Within DFT-LDA, AuAgY2Ca2Te6 [Amm2, #38] is found to have a harmonic mean of the directional hole effective masses of 0.299 m0.
Within HSE06 hybrid DFT, ordered CuIn0.5Ga0.5S2 [I-42m, #121] is found to have a harmonic mean of the directional hole effective masses of 0.434 m0.
InBi3S6 [R3m, #160] was studied in N12, where its harmonic mean of the directional hole effective masses equals 1.128 m0.
Within r2SCAN meta-GGA, SnCsO6I [P312, #149] is found to have a harmonic mean of the directional hole effective masses of 3.523 m0.